First-principles data

Ga₅Co₂Sc₄ (P2/m, monoclinic)
functional: DFT (r2SCAN)
net spin moment: 0.10 μB/atom